Computed values

With DFT-r2SCAN, we obtain for Ga4PdNiMg2 (#38) a number of electrons in occupied 3d states per Ni atom of 8.9, an occupied Ni 3d band center relative to the Fermi level of -2.05 eV, a number of electrons in occupied 4d states per Pd atom of 9.4, an occupied Pd 4d band center relative to the Fermi level of -3.97 eV, a number of electrons in occupied 4s states per Ga atom of 1.2 and an occupied Ga 4s band center relative to the Fermi level of -6.58 eV.
Calculations on NdCs3As2O6 (#164) with r²SCAN shifted to the HSE06 gap yield a n(0) of 1.83, a high-frequency dielectric constant of 3.35, a refractive index at 589 nm of 1.87, an optical anisotropy Δn in the long-wavelength limit of 0.070, a birefringence (λ = 589 nm) of 0.077 and an Abbe number of 29.
Calculations on C5H6N2O2S (#2) with r²SCAN+rVV10 yield a splitting of the top two valence bands of 0.01 eV.
With DFT-r2SCAN, we obtain for Co3Y2Ge (#194) an average Y Bader charge of 1.50 e, an average Co Bader charge of -0.61 e and an average Ge Bader charge of -1.16 e.
With r²SCAN+rVV10, we obtain for TlRbSe5 (#8) a volume per atom of 28.9 Å3/atom.
Calculations on Au5Cs7H2 (#71) with DFT-r2SCAN yield an Au 5d projected DOS at the Fermi level (states/eV per Au atom) of 0.008 and a H 1s projected DOS at the Fermi level (states/eV per H atom) of 0.029.
Calculations on AgZn14Al (Amm2) with DFT-r2SCAN yield a modulus of rigidity of 33.4 GPa, an E-modulus of 86.6 GPa, a negative ratio of transverse to axial strain of 0.29, a crystal density of 7.37 g/cm³, a K of 49.3 GPa and a universal elastic anisotropy index of 5.1.
Calculations on Ga2Y (#141) with DFT-r2SCAN yield a reflectivity (450 nm) of 42 %, a reflectivity (550 nm) of 41 %, a reflectivity (633 nm) of 42 % and a reflectivity (650 nm) of 43 %.
Calculations on Zn4AuHf5 (#123) with DFT-r2SCAN yield a modulus of rigidity of 44.5 GPa, an E-modulus of 120 GPa, a negative ratio of transverse to axial strain of 0.35, a crystal density of 12.5 g/cm³, a K of 131 GPa and a universal elastic anisotropy index of 2.8.
With r²SCAN+rVV10, we obtain for europium selenide (EuSe) (#221) an average Eu Bader charge of 1.39 e and an average Se Bader charge of -1.39 e.
With DFT-r2SCAN, we obtain for Ru2La2CP2 (#12) an average La Bader charge of 1.55 e, an average Ru Bader charge of -0.07 e, an average C Bader charge of -1.14 e and an average P Bader charge of -0.91 e.
Calculations on Tutton salt Rb2Cu(SO4)2·6H2O with DFT-r2SCAN yield a calculated energy band gap of 1.47 eV.